First-principles data

* Si(100)-(2×1) passivated with one H per dimer atom (two per dimer), etch step (*Ge)(*Si)(*SiH)SiH + H2O2(g) → (*Ge)(*Si)SiH(OH) + *SiH(OH) (H2O2 breaking the Si-Si dimer bond; Ge in place of one of the site's Si neighbours), 1.18 nm^2 surface supercell: RPBE//r2SCAN+rVV10 (remark: not checked against measurements) binding energy of the reactant on the surface before reaction (negative if bound) 0.10 eV, reaction energy ΔE_r from the isolated reactants to the product -4.34 eV
* OH-terminated α-cristobalite SiO2(101), 4.9 single SiOH/nm², reaction O-H* + MoCl5 → O-MoCl4* + HCl (first ligand exchange), periodic surface cell, 1.63 nm²: HSE06-D3(BJ)//r2SCAN+rVV10 (remark: not checked against measurements) pre-reaction adsorption energy, negative when bound -1.01 eV, reaction energy with both reactants and products at infinite separation -0.75 eV, product-complex energy relative to the separated reactants (products adsorbed, not yet desorbed) -1.10 eV, E_des of the gaseous product 0.35 eV